First-principles data

KPd2Hg3 (Cmcm) by r²SCAN -> density 9.69 g/cm³, energy above competing phases 0 meV/atom, cohesive energy 2.02 eV/atom, states at Fermi level 0.30 per eV per atom
Pt2In3 (P-3m1) by r²SCAN -> density 12.13 g/cm³, energy above competing phases 14 meV/atom, cohesive energy 4.31 eV/atom, states at Fermi level 0.20 per eV per atom
SrCu4In2 (I4/mcm) by r²SCAN -> density 7.31 g/cm³, energy above competing phases 79 meV/atom, cohesive energy 3.35 eV/atom, states at Fermi level 0.45 per eV per atom
SmCoGe2 (Cmcm) by r²SCAN -> density 8.18 g/cm³, energy above competing phases -12 meV/atom, states at Fermi level 0.44 per eV per atom
AgBe16Sn15As32 (P-4) by r²SCAN -> density 5.20 g/cm³, energy above competing phases 33 meV/atom, cohesive energy 3.41 eV/atom, states at Fermi level 0.16 per eV per atom
padmaite (BiPdSe) by r2SCAN+rVV10 -> density 9.67 g/cm³, energy above competing phases -31 meV/atom, cohesive energy 3.63 eV/atom, states at Fermi level 0.39 per eV per atom [experiment: density 9.86 g/cm³ (padmaite)]
Y2SiP (Cmcm) by optB86b-vdW -> density 4.44 g/cm³, energy above competing phases 17 meV/atom, states at Fermi level 0.32 per eV per atom
AgCu8Hg4Ge3Te8S8 (Imm2) by r²SCAN -> density 6.25 g/cm³, energy above competing phases 109 meV/atom, cohesive energy 2.97 eV/atom, states at Fermi level 0.39 per eV per atom
Zr2Ni3Si (P63/mmc) by r²SCAN -> density 7.66 g/cm³, energy above competing phases 52 meV/atom, cohesive energy 5.63 eV/atom, states at Fermi level 0.77 per eV per atom
Ti6As2O (C2/m) by r²SCAN -> density 5.73 g/cm³, energy above competing phases 43 meV/atom, cohesive energy 5.31 eV/atom, states at Fermi level 0.64 per eV per atom
WPd4 (R-3m) by r²SCAN -> density 13.45 g/cm³, energy above competing phases 102 meV/atom, cohesive energy 4.87 eV/atom, states at Fermi level 1.08 per eV per atom
Ag2HgSiSe4 (Pmn21) by r²SCAN -> density 6.12 g/cm³, energy above competing phases 5 meV/atom, cohesive energy 2.95 eV/atom